When tetragonal Co4Ga8Y (#139) is calculated with LDA, the density of states within about 0.4 eV of the Fermi energy is 0.732 states/eV per atom.
We ran HSE06 on a neutral Pt-on-Ti antisite defect (Pt_Ti) in orthorhombic AlMo5PtTi (#25) (32-site supercell) (remark: doubtful: the average over energy may be far from the value at the Fermi level itself, and can even change the other way) and found that its density of states within about 0.4 eV of the Fermi energy is 0.608 states/eV per atom.
When a free-standing 2D crystal of monoclinic S3Sb2 (#11) (layer number N = 1) is calculated with rVV10, the electron affinity (EA) is 4.31 eV.
When a neutral Ta vacancy (site 2 of 2) in Ta2WSe2Te4 (P3m1) (36-atom cell) is calculated with rev-vdW-DF2 (remark: doubtful: the cells may differ in a second way, such as a distortion that only some of them made, so their differences needn't come from the stated change), the density of states within about 0.4 eV of the Fermi energy is 0.451 states/eV per atom.